DFT results

Neutral Al_B in monoclinic Ga2AlBAs4 (space group Cm, #8) (48-atom supercell, referenced to the pure elements) was studied in DFT-r2SCAN, where its defect formation energy equals -1.9 eV. Br_Cl in a sheet of LiO2Cl (substituted fraction x = 1/8) was studied in DFT (LDA) (remark: doubtful), where its ionization energy equals 4.7 eV.